substitutional S atom in the top layer of W(110), relaxed S position: off-site by r2SCAN+rVV10 on rescaled rev-vdW-DF2 geometries (remark: the same calculation in rev-vdW-DF2 missed its lab check on pure metals; metastable, as the impurity lies lower away from the site) => substitution energy (S taken from gaseous H2S minus H2, W returned to solid W) -1.55 eV, segregation energy (from the like site 4.4 Å deep, negative if this site is favored) -4.25 eV
α-cristobalite SiO2(101) with 4.9 Si-CH3 per nm², etch step (*O)3Si(CH3) + HCl(g) → (*O)3SiCl + CH4(g) (HCl replacing CH3), 1.63 nm² surface cell by HSE06-D3(BJ)//r2SCAN+rVV10 with a ωB97M-V cluster correction (remark: r2SCAN+rVV10 missed its lab check on barriers) => activation barrier (from the adsorbed state) 2.11 eV, transition-state energy (relative to the separated reactants) 1.81 eV, reverse barrier (from the adsorbed products) 2.96 eV, overall barrier (largest rise from any state to a later one, desorption included) 2.11 eV